Simulation summary

intermetallic Ni5Sn (space group #65) | PBEsol | average DOS within approximately ±0.2 eV of the Fermi level: 1.405 states/eV per atom | polycrystalline shear modulus in the Voigt-Reuss-Hill approximation: 73.95 GPa | aggregate Young's modulus Y (VRH): 197.7 GPa | highest spin moment of any atom: 0.000 μ_B | Hill-averaged Poisson ratio: 0.337 | polycrystalline longitudinal sound velocity: 5.559 km s⁻¹
Co3Si (cobalt silicide) (space group #63), (001) facet, 7.3 Å film | PBEsol | average DOS within approximately ±0.2 eV of the Fermi level: 1.135 states/eV per atom | spin polarization near EF: -38.66 % | highest spin moment of any atom: 1.739 μ_B
intermetallic Ti3Au5(110) slab (space group #123), 9.6 Å film | r2SCAN (remark: doubtful) | average DOS within approximately ±0.2 eV of the Fermi level: 0.600 states/eV per atom | spin polarization near EF: 5.29 % | highest spin moment of any atom: 1.345 μ_B
ZrTiAs2Te2 (space group #44) | LDA | average DOS within approximately ±0.2 eV of the Fermi level: 0.123 states/eV per atom
intermetallic V2Pt3Zn (space group #123) | PBEsol | average DOS within approximately ±0.2 eV of the Fermi level: 0.591 states/eV per atom | polycrystalline shear modulus in the Voigt-Reuss-Hill approximation: 121.2 GPa | aggregate Young's modulus Y (VRH): 311.2 GPa | stiffness matrix element C11: 492.2 GPa | stiffness matrix element C12: 87.04 GPa | stiffness matrix element C13: 164.0 GPa
intermetallic TiRhZn(11-20) slab (space group #164), 6.5 Å film | PBEsol | average DOS within approximately ±0.2 eV of the Fermi level: 0.733 states/eV per atom
intermetallic LaIn, slab model of the (110) surface, about 14 Å thick, with Cd for the outermost In | PBEsol | average DOS within approximately ±0.2 eV of the Fermi level: 1.045 states/eV per atom
SrMgAuAg (space group R3m), (11-20) surface, 14.0 Å film | HSE06 | average DOS within approximately ±0.2 eV of the Fermi level: 0.409 states/eV per atom
intermetallic Mg3IrCu2(10-10) slab (space group #164), 3.8 Å film | TM (remark: doubtful) | average DOS within approximately ±0.2 eV of the Fermi level: 0.320 states/eV per atom
ScCuGe (space group P-62m), (10-10) surface, 11.1 Å film | vdW-DF | average DOS within approximately ±0.2 eV of the Fermi level: 0.296 states/eV per atom
Ta5Mo (space group P-3m1) | r2SCAN-L | average DOS within approximately ±0.2 eV of the Fermi level: 1.116 states/eV per atom
ScAu (space group Pm-3m) | OFR2 | average DOS within approximately ±0.2 eV of the Fermi level: 0.667 states/eV per atom | average Fermi velocity: 5.667 10⁵ m/s